Computed values

Calculations on a neutral Al-on-Ge antisite in Co2AlGe (space group Fm-3m) (32-atom cell) with r²SCAN yield an electronic density of states near the Fermi level (within about 0.4 eV) of 0.320 states/eV per atom, a spin polarisation near the Fermi level of 39.32 %, a net spin magnetic moment per cell of 10.13 Bohr magnetons and a largest atomic spin magnetic moment of 0.756 Bohr magnetons.